PBEsol gives Al2 As5 Ga1 In2 (space group No. 8) a formation energy per atom of -0.30 eV atom⁻¹.

vdW-DF-C09 gives Ag4 Cu1 In2 Pd1 (space group No. 25) a formation energy per atom of -0.09 eV atom⁻¹.

MACE-MPA-0 (machine-learned potential) gives ordered Zr<sub>0.25</sub>Ti<sub>0.75</sub>O<sub>2</sub> (space group No. 6) (remark: doubtful) a formation energy per atom of -3.25 eV atom⁻¹.

PBEsol predicts that Ni2 Pd1 Pt3 Si3 (space group No. 38) has a formation energy per atom of -0.63 eV atom⁻¹.

LDA predicts that Sc3GaO6 (space group R-3) has a formation energy per atom of -3.49 eV atom⁻¹.

PET-OMat-S (machine-learned potential) gives H4 K1 N2 Rb1 (space group No. 6) a formation energy per atom of -0.39 eV atom⁻¹.

PET-OMat-S (machine-learned potential) predicts that LaInAs (space group I41md) has a formation energy per atom of -0.73 eV atom⁻¹.

optB88-vdW predicts that In2GaAlO6 (space group R3) (remark: doubtful: it includes the strain energy of another functional's geometry) has a formation energy per atom of -2.14 eV atom⁻¹.